Simulation summary

Formula & Symmetry & Case & Functional & Remark & Result \\
\hline
orthorhombic As1 Ge1 Mg1 P1 & I2$_1$2$_1$2$_1$ & - & PET-MAD-S 1.6 (machine-learned potential) & without LO-TO splitting & top zone-centre optical mode 358 cm-1 \\
RuIr3 & Cmmm & - & DFT-LDA & doubtful: it includes the strain energy of another functional's geometry & total-energy difference E − E_I4/mmm 8.35 meV per atom \\
La2CdCuSi2 & P-6m2 & - & PET-OMat-S (machine-learned potential) & - & softest optical mode frequency at q = 0 (negative if unstable) 62.10 cm-1 \\
Zn2Ga3AlO8 & R-3m & +3% biaxial strain in the (0001) plane, other dimensions held & HSE06+BSE & - & n at 589 nm including e–h interaction 1.968 \\
monoclinic As1 Nb1 P3 Ta3 & Cm & - & PET-OMat-S (machine-learned potential) & - & average volume per atom 16.4 A^3/atom \\
rhombohedral Cd1 Mg2 S4 Zn1 & R3m & - & HSE06 hybrid DFT & - & average volume per atom 22.7 A^3/atom \\
hexagonal As1 Be1 Li1 & P6$_3$mc & - & DFT (PBEsol) & - & conduction-band effective mass 0.41 mₑ \\
rhombohedral C1 Ge4 & R3m & (0001) biaxial strain, ε = +3% & HSE12 & - & strain energy 20.60 meV per atom; average in-plane normal stress (+ tensile, − compressive) 5.705 GPa \\